NaCrP2S6 (P2/c) by GGA-PBE → atomic volume 25 Å³ per atom
orthorhombic CrSbF8 (#63) by r2SCAN+U (remark: the magnetic order is undecided) → largest atomic magnetic moment 2.43 μB, μ0M 0.24 T, min(E_non-FM) − EFM 0.0 meV per magnetic atom